When an atomically thin sheet of ordered WS<sub>0.5</sub>Se<sub>1.5</sub> (P2/m) (2-layer) is calculated with PBE0@PBE, the electron affinity is 2.96 eV. We ran PBEsol on 2H-aluminum monophosphide(10-10) (film thickness 6.7 Å) and found that its electron affinity is 4.06 eV.